Calculated properties

1. Lu3 N5 O2 Ta2 (I4/mmm, #139): EV93 (remark: doubtful) hole conductivity effective mass (directional harmonic mean) 0.891 m_e
2. Ga1 O3 Sc1 (R3̄c, #167): GGA-PBEsol effective mass of electrons 1.39 m_e
3. Br3 Rb1 Yb1 (Pm3̄m, #221): r2SCAN+SOC (remark: 4f levels left out) computed Eg 4.75 eV
4. B1 C1 Si2 Ti6 (C2/m, #12): TM D(E) averaged from about 0.2 eV below to about 0.2 eV above EF 0.655 states/eV per atom
5. Ag2 Au9 Co1 (C2/m, #12): WC magnetization M 0.15 μB per atom
6. Sr2Cu2TiSe5 (C2/m): optPBE-vdW D(E) averaged from about 0.2 eV below to about 0.2 eV above EF 0.237 states/eV per atom
7. In5Al3PSb7 (Pmm2), on the lattice of Ga5Al3PSb7: r²SCAN avg. NN distance rNN 2.568 angstrom, ⟨dNN⟩ (In site, 4-fold coordination) 2.680 angstrom
8. Cd1 Hg4 S2 Se4 Zn1 (Cm, #8), (100) plane strained biaxially by +4.5%: HSE computed Eg 0.40 eV
9. Hf2 Mo1 Se3 Te3 (P3m1, #156): SevenNet-l3i5 (machine-learned potential) (remark: doubtful: it includes the strain energy of another functional's geometry) ΔHf -0.87 eV/atom
10. Bi1 In1 Na1 (P1, #1): PET-OMAD-S (machine-learned potential) shear modulus (VRH average) 8.17 GPa, polycrystalline Young's modulus (Hill) 21.58 GPa, ν_VRH 0.321, polycrystalline longitudinal elastic wave velocity vl 2.248 km s⁻¹, transverse elastic wave velocity in the polycrystal 1.155 km s⁻¹, elastic-constant Debye temperature TD 122.2 K
11. Co1 Ni2 Pd1 (P4/mmm, #123): GGA-PBEsol D(E) averaged from about 0.2 eV below to about 0.2 eV above EF 1.119 states/eV per atom, mean carrier speed at the Fermi energy 3.094 10⁵ m/s, DOS spin polarization near EF -65.88 %, largest local magnetic moment (spin contribution) 1.767 μ_B, MAE per atom (> 0 for easy axis) -0.035 meV per atom, K_MCA (> 0 for an easy axis) -0.480 MJ/m³
12. Nb3MoN2 (P3m1): GGA-PBEsol D(E) averaged from about 0.2 eV below to about 0.2 eV above EF 0.490 states/eV per atom, shear modulus (VRH average) 120.3 GPa, polycrystalline Young's modulus (Hill) 312.4 GPa, stiffness matrix element C11 434.3 GPa, stiffness matrix element C12 129.4 GPa, stiffness matrix element C13 192.3 GPa
13. Fe1 Ge2 Mn1 Zr1 (I4̄m2, #119), under biaxial strain of +3% in the (110) plane, other dimensions fixed: GGA-PBEsol magnetization M 0.79 μB per atom
14. HfSn2GeO8 (Cmmm): r²SCAN lattice parameter along the a axis 6.624 angstrom, unit cell dimension b 6.644 angstrom, length of lattice vector c 6.269 angstrom, density ρ 7.421 g/cm3, avg. NN distance rNN 1.976 angstrom
15. Cu1 Ni3 O1 (Pm3̄m, #221): WC ν_VRH 0.368, polycrystalline longitudinal elastic wave velocity vl 5.974 km s⁻¹, transverse elastic wave velocity in the polycrystal 2.731 km s⁻¹, elastic-constant Debye temperature TD 421.2 K
16. ordered In₀.₂₅Al₀.₇₅Te (P6₃mc, #186): r2SCAN+D3(BJ) ΔHf -0.42 eV/atom
17. Eu1 Hg1 (Pm3̄m, #221), starting from the CsCl-type structure: PBEsol+D3(BJ)+U D(E) averaged from about 0.4 eV below to about 0.4 eV above EF 0.605 states/eV per atom, DOS spin polarization near EF -0.80 %, largest local magnetic moment (spin contribution) 6.760 μ_B
18. HfVSb (I4/mmm), -0.5% biaxial strain in the (110) plane: BEEF-vdW volume per atom 19.3 Å³/atom
19. Al5 Fe1 Ti4 (P4/mmm, #123): GGA-PBEsol D(E) averaged from about 0.2 eV below to about 0.2 eV above EF 0.922 states/eV per atom
20. Co1 Fe1 Si1 (Pnma, #62), at 2.5 gigapascals: HSE (remark: doubtful: the run may have ended in a false, metastable or unconverged electronic or spin state) magnetization M 1.21 μB per atom
21. Co6 Ni1 Ta2 Ti2 (P3m1, #156): vdW-DF-C09 computed Eg 0.00 eV
22. Ca1 Cs2 S4 Zn2 (C2/m, #12), under uniaxial strain of +2% in the [010] direction: HSE distance from zinc to the furthest atom in its first coordination sphere 2.457 angstrom, average strain perpendicular to the loading direction -0.459 %
23. Lu1 Nb1 O4 (P2/c, #13): LDA computed lowest direct bandgap 3.530 eV
24. moissanite-6H (SiC), [11̄00], [112̄0] shear strain component = +2.25%: B3PW91 computed lowest direct bandgap 4.544 eV, median of the energy distribution of optical transitions 9.133 eV; vs experiment: unstrained SiC (3C, F-43m): smallest direct gap = 6.0 eV (298 K)